compound, symmetry, case, method, remark, result
HCl(ads) → Cl(ads) + H(ads) on Al/Rh-terminated RhAl(110) with a preadsorbed O coverage of 8.9 nm⁻², -, A = 1.01 nm², harmonic transition-state theory on r2SCAN+rVV10//rev-vdW-DF2, the same calculation in rev-vdW-DF2 missed its lab check on clean surfaces' barriers; the surface itself rearranges; the saddle has no imaginary mode on a rigid slab; may include a further rebuilding of the surface, "log10 kb (s⁻¹ per site, unit coverages) at 300 °C -0.1"
hydroxylated α-Al2O3(0001) (15.3 bridging OH/nm²), -, "Ti atom (in ClTi; bonded to Cl, and to 3 O of the surface) of the adsorbed product of the step O-H* + (O)2TiCl2* → (O)3TiCl* + HCl (earlier: TiCl4 binds at O-H and loses Cl as HCl, then the grafted group loses Cl as HCl to another O-H), adsorbed at a surface density of 0.73 × 10¹⁴ per cm²", r2SCAN on r2SCAN+rVV10 geometries, the product may have lower forms, initial-state Bader charge of Ti (no core hole) 2.18 e
4H-silicon carbide, -, "O interstitial next to a C self-interstitial, spin state with total moment 1 μB for defect charge +1 and 0 μB for defect charge 0", DD-r2SCAN, -, (+/0) donor level above the valence band 2.19 eV; (+/0) donor level below the conduction band 1.31 eV
the reaction CoH(PF3)4* → CoH(PF3)3* + PF3* on Co/Si-terminated CoSi(100) precovered with 2.6 PF3 per nm², -, 1.56 nm² cell, harmonic transition-state theory on optB88-vdW//rev-vdW-DF2, "the same calculation in rev-vdW-DF2 missed its lab check on clean surfaces' barriers; any barrier to entering the layer is left out; an earlier saddle may be higher; may be too fast, as any rise to the separated fragments isn't counted", "base-10 logarithm of the reaction probability per incident gas molecule at 300 °C, if not blocked by the layer 0.0"
reaction Ru(chd)(CO)3* → Ru(chd)(CO)2* + CO* on Al-terminated RuAl(100) precovered with 14.9 Al per nm², -, "1.61 nm² cell, chd: 1,3-cyclohexadiene", harmonic transition-state theory on RPBE//rev-vdW-DF2, "the surface itself rearranges; the saddle has no imaginary mode on a rigid slab; the layer is metastable; may be too fast, as any rise to the separated fragments isn't counted; the reactant is unbound in this method, so this means little", log10(kf/s⁻¹) at 200 °C 5.1; log10(kf/s⁻¹) at 300 °C 6.3; log10(kf/s⁻¹) at 400 °C 7.2
K-doped polar orthorhombic HfO2 (Pca2₁) with K on 6.25% of cation sites and charge-compensating vacancies on 4.69% of O sites, -, "fully relaxed Hf30K2O61 supercell, one special quasi-random structure", r2SCAN+rVV10, the polar phase is strongly distorted, density ρ 9.946 g cm⁻³; effective phonon frequency of the polar modes 290 1/cm
amorphous indium-zinc oxide (5:1 In:Zn), -, "In atom (bonded to 5 O; 2.21 Å from the defect) at an O vacancy holding two H (charge 0; as two H on metals; the missing O was bonded to 3 In; nearest metals In at 1.8 Å, In at 2.2 Å, In at 2.3 Å, In at 3.1 Å and In at 3.3 Å)", DFT-r2SCAN, "such values missed their lab check, which had only other elements; a learned potential made the glass; includes a lasting rearrangement of the glass", quadrupole coupling constant C_Q of ¹¹⁵In 282 MHz; quadrupole asymmetry parameter η 0.35
sphalerite-structure ZnO:Mn (25 at.% of cations), -, "fully relaxed Zn36Mn12O48 supercell, one special quasi-random structure", DFT-r2SCAN, "the same calculation in HSE06 missed its lab check; an electronic state is unsure; a structure has almost no gap, so the k-mesh may be too coarse", calculated band gap (counting any defect levels) 0.03 eV
180° domain wall on (010) in polar orthorhombic (Pca21) Hf0.821Ti0.179O2, -, "Pbca-type wall with reversal of the tetragonal pattern, polar layer facing polar layer, one random supercell of 168 sites", r2SCAN on r2SCAN+rVV10 geometries, not checked against measurements, γDW 1 mJ/m²
hydroxylated anatase TiO2(001) slab with 4.7 terminally bound OH per nm² of surface, -, "surface Ti atom (bonded to 6 O; 1.5 Å below the adsorbate-free surface's top heavy atom) beside intact adsorbed Hf(OMe)4, adsorbed at a surface density of 0.78 × 10¹⁴ per cm²", r2SCAN on r2SCAN+rVV10 geometries, the real surface's full reconstruction is left out, "initial-state Bader charge of Ti (no core hole) 2.33 e; final-state Bader charge of Ti, including the core-hole charge 2.13 e"
wurtzite aluminum nitride, -, "Al vacancy next to a substitutional Y impurity at the Al site, charge state -2, total spin 1/2, point group approx. Cs", PBEsol on HSE06 geometries, -, spin population summed over all Al atoms 0.02 electrons; spin population summed over all N atoms 0.97 electrons; spin population summed over all Y atoms 0.00 electrons
OH adsorbed on monolayer MoSe2 (freestanding), -, associative (non-dissociative) adsorption at 0.66 nm⁻², RPBE-D3//r2SCAN+rVV10, "not checked against measurements; at best metastable, as a reacted form is lower in r2SCAN+rVV10", ΔE_ads (negative means binding) -0.66 eV
reaction Ru(Me-amd)2(CO)2* → Ru(Me-amd)2(CO)* + CO* on Ru(0001) precovered with 23.9 B per nm², -, "1.59 nm² cell, Me-amd: N,N'-dimethylacetamidinate", RPBE//rev-vdW-DF2, "the barrier may be too high, as the path starts above the reactants' lowest state; the surface itself rearranges; the search may have missed a lower arrangement of the layer; the clean surface was searched harder than the layer; it binds differently on the clean surface", "change in transition-state energy from the clean surface, with both energies relative to the gas 3.51 eV"
"HfS2:As (space group P-3m1) with As substituting 2.08% of S, [As_S] = 6.2×10²⁰ cm⁻³", -, "layered bulk, neutral dopants in a periodic supercell, undoped r2SCAN+rVV10 lattice parameters, without SOC", r2SCAN on r2SCAN+rVV10 geometries, not checked against measurements, "shift due to doping of the lowest-lying minority-spin state of the split conduction band minimum (CBM) -0.005 eV; spectral wt. (lowest CB-edge sublevel, minority spin) 86 %; doping-induced shift of the second-lowest level of the split conduction band edge (minority spin) 0.192 eV; spectral weight of the second-lowest-energy component of the split conduction band minimum in the minority-spin channel 9 %"
amorphous gallium-zinc oxide (5:1 Ga:Zn), -, "O atom (bonded to 2 Ga and 1 Zn; 3.15 Å from the defect) at interstitial H (charge +1; as a hydroxyl; nearest metals Ga at 2.3 Å, Zn at 2.4 Å, Zn at 2.8 Å, Ga at 3.0 Å and Ga at 3.3 Å)", HSE06 on r2SCAN geometries, such values missed their lab check; a learned potential made the glass, C_Q(¹⁷O) 5.65 MHz
monoclinic HfO2(010) between TiN(001) electrodes, -, added C atom (bonded to 1 Ti at 1.95 Å and 3 Hf at 2.07 to 2.19 Å; 2.1 Å into the monoclinic HfO2(010) from the electrode's outer plane) at interstitial C (2.1 Å into the monoclinic HfO2(010) from the electrode's outer plane) in a stack, LAK ΔSCF on r2SCAN geometries, "atoms' shifts narrowly missed their lab check; one small model of the interface; the stack has a lower, rebuilt form; includes a wider rearrangement of the stack; atoms move off their sites; the oxide's binding energies are probably too high", "C 1s XPS peak position in binding energy (EF = 0, calibrated to one measured peak) 280.97 eV"
diniobium nitride (Nb2N), P-31m, "substitutional K impurity at the Nb site, rich limits from the elemental reference phases or the onset of spontaneous vacancy formation, neglecting secondary compound phases", RPBE on r2SCAN geometries, not checked against measurements, "defect formation energy of dissolved K, Nb-rich chemical potentials, bulk K reference 5.44 eV; defect formation energy of dissolved K, N-rich chemical potentials, bulk K reference 4.22 eV"
pristine TiN(100), -, "C atom (in CH3O; bonded to 3 H and O) of the adsorbed product of the step MeOH → OMe* + H* (MeOH dissociates at a bond to H), adsorbed at a surface density of 0.86 × 10¹⁴ per cm²", r2SCAN on r2SCAN+rVV10 geometries, the program warned about the relaxation's electronic state; the product may have lower forms, initial-state Bader charge of C (no core hole) 0.54 e
inward diffusion of F at the Si/Ti-terminated TiSi(210) surface, -, "axes b < c < a, the most weakly bound atom of an adsorbed layer of 5.1 F atoms/nm² (5 per cell), with the others left on the surface, from its most stable site on the surface to that up to 2.15 Å deep", BEEF-vdW + harmonic transition-state theory on rescaled rev-vdW-DF2 geometries and vibrations, not checked against measurements, base-10 logarithm of the rate constant in s⁻¹ at 200 °C -11.4; base-10 logarithm of the rate constant in s⁻¹ at 300 °C -7.3; base-10 logarithm of the rate constant in s⁻¹ at 400 °C -4.4
wurtzite CdS (P63mc) with In on 6.25% of the Cd sites (1.2×10²¹ cm⁻³), -, "periodic array of neutral dopants, at the undoped r2SCAN+rVV10 lattice, site symmetry 3m", DFT-r2SCAN, not checked against measurements, average distance from In to its nearest neighbors 2.542 Å; shortest bond length around In 2.540 Å; longest bond length around In 2.546 Å; magnitude of the In off-centring from the lattice site 0.02 Å; mean bond distance between the atom to be replaced and its first neighbours in the perfect host crystal 2.534 Å
α-cristobalite SiO2(101) with a single-silanol density of 4.9 nm⁻², -, "reaction O-H* + Si3H8 → O-SiH2(SiH3)* + SiH4 (first ligand exchange), simulation cell of area 1.63 nm²", r2SCAN+rVV10, not checked against measurements, "reactant adsorption energy (negative if bound) -0.49 eV; reaction energy with reactants and products at infinite separation -0.94 eV; E(separated products) − E(separated reactants) at the best site found -1.01 eV; reaction energy ΔE from non-interacting reactants to adsorbed products, desorption not included -1.17 eV; energy of desorption of the volatile reaction product 0.23 eV"
amorphous In-Ga oxide (In:Ga = 1:2), -, "O atom (of a hydroxyl; neighbours Ga at 1.86 Å (which has 5 O), In at 2.28 Å (5 O); H at 0.973 Å; 0.97 Å from the defect) at interstitial H (charge +1; as a hydroxyl; nearest metals Ga at 2.5 Å, In at 2.9 Å, In at 2.9 Å, Ga at 3.0 Å and Ga at 3.2 Å), 1 eV broadening, energy scale calibrated to ZnO's measured peak", r2SCAN with half a core hole, not checked against measurements; a learned potential made the glass; the structure isn't a minimum in HSE06, "σ_peak (O K-edge absorption, 1st of 2 peaks) 1.03 Mb; O K-edge XAS intensity at the top of peak 2 of 2 (as a cross section) 1.22 Mb"
Al3O3N (amorphous), -, "one Ne atom, most stable site in a single supercell, center 2.22 Å from the nearest unperturbed host atom, shortest guest–host distance d(Ne–O) = 2.39 Å", r2SCAN on r2SCAN+rVV10 geometries, not checked against measurements; a learned potential made the glass, "solution energy (relative to the free gas, negative if bound) 0.76 eV"
gas-phase dissociative ionization e⁻ + Cr(CO)4(NMe3) → Cr(CO)4 + NMe3⁺ + 2 e⁻, -, -, PBE0-D3(BJ)//ωB97X-D3(BJ), not checked against measurements, "Eth (thermochemical, 0 K) 9.06 eV"
SiO2 on Si(110), -, "Si dangling bond (backed by three Si, a centre of the Pb family) near the interface, 0.9 Å into the Si from interface 1, total charge 0, reaction: Si• + NH3 → Si-NH2 + H", LC-ωPBE, "one path at one site in one model; the bonds that change differ from those named; the released atom ends up bonded, not free; not checked against measurements", apparent reaction barrier measured from the isolated neutral dangling bond and gaseous NH3 1.13 eV
non-crystalline In–Ga–Zn oxide with [In]:[Ga]:[Zn] = 2:1:3, -, "O atom (bonded to 1 Ga and 2 Zn at 1.78 to 1.97 Å), defect-free, melt-quenched sample 7", LAK on r2SCAN geometries, such values missed their lab check; a learned potential made the glass, C_Q(¹⁷O) 4.93 MHz
diamond cubic silicon, Fd-3m, "O interstitial next to a substitutional In atom, spin state with total moment 0 μB for defect charge +1 and 1 μB for defect charge 0", DFT-HSE06, "such barriers missed their lab check, and real ones can be far lower", "classical hole-capture energy barrier from the crossing of the configuration-coordinate curves, initial charge 0 0.03 eV; nonradiative hole capture barrier in the Marcus approximation, charge state 0 before capture 0.03 eV"
amorphous indium-gallium oxide (2:1 In:Ga), -, "O atom (neighbours Ga at 1.87 Å (which has 4 O), In at 2.10 Å (6 O), In at 2.13 Å (6 O)), quenched configuration 5, free of defects, after an energy-lowering rearrangement, broadening width 1 eV, measured ZnO peak used as the energy calibration standard", r2SCAN with half a core hole, such values missed their lab check; a learned potential made the glass, "O K-edge onset energy (σ = 0.25 Mb) 531.77 eV; centroid energy of the O K-edge absorption spectrum between 528 and 548 eV 538.70 eV; O K-edge XANES peak energy (peak 1 of 4) 533.6 eV; position of the 2nd of 4 oxygen K-edge absorption peaks 535.6 eV; hν at O K-edge XAS peak 3 of 4 537.6 eV; X-ray absorption peak energy Ep (O K edge, 4th of 4 peaks) 541.1 eV"
H-terminated Ge(111) with one H per top-layer Ge atom, -, "etch step (*Ge)GeH2(OH) + H(g) → *Ge• + GeH3(OH)(g) (H• breaking the last Ge-Ge back bond), cell area 1.25 nm²", r2SCAN+rVV10, -, "ZPE correction to the adsorption energy before reaction 0.02 eV; zero-point energy correction to the reaction energy, from separated reactants to separated products 0.18 eV"
water-induced In–As bond scission in aqueous In(OH)2(H2O)-AsH2 (a molecular model of InAs), -, "hydrolyzed in pure water, 3 more waters included explicitly", PBE0-D3(BJ)/SMD//B3LYP-D4, "this method missed its lab check; the metal has fewer neighbors than in many solids, so may react far more easily than its film; the metal may hold too few waters; ωB97M-V's barriers on metals are below measured ones", "log10 k (Eyring, per bond, k in s⁻¹, 25 °C, pure water) -2.9"
the reaction 2 Ni(iPr-amd)2(g) + 4 [Al(CH3)2Cl]2(g) → Ni2Al3(s) + 4 Al(iPr-amd)Cl2(g) + Al(CH3)3(g) + 13 CH3(g), -, "iPr-amd: N,N'-diisopropylacetamidinate", r2SCAN+rVV10//rev-vdW-DF2, "this method missed its lab check, putting depositions too far uphill", "reaction energy (electronic) 14.86 eV; ΔrG at 200 °C, pi = 1 bar for every gas 5.17 eV; ΔrG at 300 °C, pi = 1 bar for every gas 3.44 eV; ΔrG at 400 °C, pi = 1 bar for every gas 1.72 eV"
tungsten disilicide (WSi2), I4/mmm, "S interstitial, ground-state configuration, S adjacent to 6 Si and 2 W, for H2S reacting to give dissolved S and free H2", PBEsol on rescaled r2SCAN geometries, not checked against measurements, solution energy without ZPE correction 6.72 eV; solution energy with zero-point vibrational energy (ZPVE) evaluated at the r2SCAN level 6.67 eV